Simulation summary

1. RbSH (I4/m, No. 87), (100) face: r2SCAN+rVV10 surface formation energy 0.4 J m-2
2. Ac6NpO12 (actinium neptunium oxide) (R-3, No. 148), (0001) face: the study of a molecule's splitting in DFT (r2SCAN, on a path from the gas that only a learned potential relaxed) (remark: on (0001)) activation barrier Ea for dissociating gaseous H2O on the surface with the exchange-correlation functional employed 0.00 eV
3. Cu2MgSnTe4 (copper magnesium tin telluride) (I-42m, No. 121): r2SCAN+rVV10 E_f -0.4 eV/atom
4. Cd2TeS (P3m1): r2SCAN+rVV10 V/N 30 Å³ per atom
5. Ca2Ga3Si (calcium gallium silicide) (Pmm2, No. 25): DFT (r2SCAN) V/N 22 Å³ per atom
6. Ba6Si2O (P2_1/c, No. 14), O vacancy (V_O): the study of a defect in DD-RSH-CAM (with r2SCAN's lattice and size correction) distance of the deepest V_O defect level from a band edge, calculated with DD-RSH-CAM 0.07 eV, donor level below the CBM (DD-RSH-CAM) 0.07 eV
7. Ni8Si (I4/mmm): DFT (r2SCAN) E_f -0.2 eV/atom
8. Rb3PS4 (Pnma, No. 62), (001) face: r2SCAN+rVV10 surface formation energy 0.3 J m-2